Computed values

GFN1-xTB (tight binding) predicts that monoclinic SnSi<sub>3</sub>Ge<sub>4</sub> in Cm has a volume of 24.1 Å³/atom.
PBEsol gives monoclinic Al<sub>5</sub>GaSb<sub>6</sub> in Pm a lattice constant a of 7.540 Å, a lattice constant b of 4.361 Å, a lattice constant c of 10.66 Å, a density of 4.431 g/cm³, a mean distance to the nearest neighbour of 2.663 Å and a β of the conventional cell of 90.06 °.
PET-OMat-S (machine-learned potential) predicts that cubic CoMoSi in F-43m (remark: without LO-TO splitting) has a highest zone-center phonon frequency of 317 cm-1.
r2SCAN predicts that AlN (-0.8% uniaxial strain along [0001]) has a hole mass (harmonic mean over directions) of 0.693 m_e, an energy relative to the unstrained cell of 0.771 meV/atom and a uniaxial stress, positive in tension of -2.719 GPa.